Computed values

| Crystal | Symmetry | Case | Functional | Result |
|---|---|---|---|---|
| Nb3Rh7 | P-1, No. 2 | neutral niobium on the rhodium site (NbRh) (site 1 of 4), 30-atom supercell | LDA | density of states N(E) averaged over approximately EF ± 0.4 eV 0.739 states/eV per atom |
| MgPt5Ag2(100) slab | I4/mmm, No. 139 | film 7.9 angstroms in thickness | HSE06 | calculated band gap 0.00 eV |